r2SCAN on HSE06 geometries gives the O–O complex (Oᵢ–Oᵢ) in α-alumina (R3̄c, no. 167) (charge +2, spin 1, about C1 symmetry, nucleus: Al with 6 O at 1.83 to 2.00 Å, 1.86 Å from the atom with the most spin) a ²⁷Al quadrupolar coupling constant of -3.05 MHz and a Voronoi spin population of the atom of -0.005 electrons.

PBEsol on HSE06 geometries predicts that interstitial N in wurtzite AlN (P63mc) (charge +1, spin 1, about Cs symmetry, nucleus: Al with 4 N at 1.86 to 1.90 Å, 4.43 Å from the atom with the most spin, mean of 2 alike) has a ²⁷Al quadrupolar coupling constant of -2.55 MHz and a Voronoi spin population of the atom of 0.004 electrons.